Calculated properties

## Ca3Hg3As2P (space group P3), Te_As (next to 6 Ca and 3 Hg), 1 in 6
DFT-PBE results
density of states within about 0.4 eV of the Fermi energy: 0.327 states/eV per atom

## ZnCd3Ge2Si2O12 (space group P1)
DFT-r2SCAN results
ρ: 6.916 g/cm3
mean distance to the closest neighbouring atom: 1.894 angstrom
cell parameter a: 5.097 angstrom
unit cell dimension b: 5.132 angstrom
unit-cell edge length c: 7.307 angstrom
average distance d_avg from Zn to the 4 nearest atoms: 2.104 angstrom

## LiSb (space group P4/mmm), Ga substituting for Li, 1 in 16
DFT-PBEsol results
remark: doubtful
density of states within about 0.4 eV of the Fermi energy: 0.357 states/eV per atom

## Ga3AsSb2 (space group P3m1), Ga_As×, 24-atom cell, from the pure elements
PET-MAD-S 1.6 (machine-learned potential) results
ΔEf: 1.43 eV

## YSc2N3 (space group I4/mmm), Mg_Sc, 1 in 10
DFT-PBEsol results
remark: doubtful
density of states within about 0.4 eV of the Fermi energy: 0.147 states/eV per atom

## IrCo2 (space group Immm), (100) surface plane, 6.4 Å film
revPBE results
remark: doubtful
work function: 4.47 eV

## Th2S3-type Ti2O3 (space group Pnma), (100) surface, 3.9 Å film
DFT-PBE results
mean distance to the closest neighbouring atom: 1.957 angstrom
geometric slab thickness excluding atomic radii: 3.803 angstrom
shortest interatomic contact: 1.862 angstrom

## Mg2ZnO3 (space group P-3m1), (11-20) surface plane, 7.5 Å film
PBE+D3 results
computed energy band gap: 1.14 eV

## Mn3PdTe4 (space group C2/m), Cd_Mn (next to 2 Mn and 6 Te), 1 in 12
PET-OMat-S (machine-learned potential) results
substitution energy: 0.13 eV

## Ti2NbAl9 (space group C2/m)
DFT-r2SCAN results
density of states within about 0.4 eV of the Fermi energy: 0.328 states/eV per atom

## RuO2 (ruthenium dioxide) (space group I4_1/amd), Sb_Ru, 25% Sb
WC results
density of states within about 0.4 eV of the Fermi energy: 0.591 states/eV per atom

## Li4NF (space group I41/a), (001) surface, 9.8 Å film
LAK results
electron affinity: 1.63 eV

## rocksalt scandium nitride (space group Fm-3m), (110) surface plane, 12.8 Å film
CHGNet 0.3.0 (machine-learned potential) results
surface energy: 1.51 J/m2

## Ga2Al3PSb4 (space group R3m), (11-20) surface plane, 4.2 Å film
DFT-PBEsol results
surface energy: 0.50 J/m2

## MgSnN2 (magnesium tin nitride) (space group R3m), (11-20) surface plane, 3.4 Å film
SevenNet-l3i5 (machine-learned potential) results
surface energy: 1.09 J/m2

## SiGe (space group Iba2), (100) surface plane, 10.2 Å film, hydrogen-capped
DFT-r2SCAN results
electron affinity: 3.99 eV

## BiSb3Se3Te3 (space group Cm), ultrathin sheet, 1 layer
PBE+D3(BJ) results
ionization potential: 5.03 eV

## SnSi3 (space group P3m1), (11-20) surface plane, 4.1 Å film, hydrogen-capped
DFT-PBE results
slab thickness between the outermost non-H nuclei: 2.150 angstrom
d_min (non-H atoms only): 2.356 angstrom

## H-lanthanum borate (space group P2_1/m), (010) surface plane, 7.7 Å film
DFT-PBE results
mean distance to the closest neighbouring atom: 1.572 angstrom
geometric slab thickness excluding atomic radii: 7.085 angstrom
shortest interatomic contact: 1.368 angstrom

## Zn2SnSiO6 (space group R3)
rigid-ion Morse (force field) results
cell volume per atom: 10.1 Å³/atom

## Tl2VCS (space group P-6m2), (11-20) surface plane, 3.5 Å film
DFT-PBEsol results
surface energy: 0.68 J/m2

## GeSi2N4 (space group Pm), Al substituting for Si (site 4 of 4), 1 in 8
DFT-PBE results
cell parameter a: 7.861 angstrom
unit cell dimension b: 2.996 angstrom
unit-cell edge length c: 7.854 angstrom
avg. dopant–NN distance (4 neighbors): 1.855 angstrom
ΔV/V (per-atom volumes): 1.772 %

## AgPdAl2 (space group Fm-3m)
EAM (force field) results
cell volume per atom: 17.0 Å³/atom

## WGeSi (space group Cmcm), (100) surface plane, 9.2 Å film
DFT-PBEsol results
work function: 4.48 eV